DFT results

According to LAK on r2SCAN geometries, O-substituted 3C-SiC (F-43m) at a doping level of 3.0×10²¹ atoms/cm³ (6.25% of Si lattice positions) (neutral dopant superlattice, r2SCAN cell parameters of the undoped host, mm2 (C$_{2v}$) symmetry at the dopant, SOC excluded) (remark: not checked against measurements) has an O contribution to the conduction band minimum of 2.3 % and an energy of the minority-spin conduction band edge relative to the majority-spin edge of -0.034 eV.

According to TASK on r2SCAN geometries, crystalline BAs (F-43m) containing 3.12 O_As impurities per hundred As sites (1.1×10²¹ cm⁻³) (neutral dopant superlattice, r2SCAN cell parameters of the undoped host, mm2 (C$_{2v}$) symmetry at the dopant, SOC excluded) (remark: not checked against measurements; another form is close in energy, and other methods may prefer it) has an O contribution to the conduction band minimum of 1.3 % and an energy of the minority-spin conduction band edge relative to the majority-spin edge of -0.307 eV.